Computed values

baddeleyite-type hafnium(IV) oxide, (Zr_Hf + N_i) complex, charge 0, spin 1/2, about C1 symmetry, nucleus: Hf with 7 O at 2.07 to 2.29 Å and 1 N at 2.21 Å, 2.21 Å from the atom with the most spin
functional: DD-PBE0 on HSE06 geometries
remark: this charge is never the stable one
spin-up minus spin-down electron count in the atom's Voronoi cell: -0.008 electrons

zircon-type ZrSiO4, point defect F_O, charge 0, spin 1/2, about Cs symmetry, nucleus: Zr with 7 O at 2.12 to 2.34 Å, with the most spin
functional: PBEsol on HSE06 geometries
remark: this charge is never the stable one
spin-up minus spin-down electron count in the atom's Voronoi cell: 0.501 electrons